Simulation summary

Crystal	Space group	Method	Result
TiZr2Sc	No. 59	r²SCAN	E_form 0.09 eV/atom
Fe4ZrHf2Si4	No. 71	r²SCAN	DOS(EF) 0.44 per eV per atom
Bi2Gd2O7	No. 227	r²SCAN	DOS(EF) 0.49 per eV per atom
Pd5TaAs	No. 123	r²SCAN	E_form -0.39 eV/atom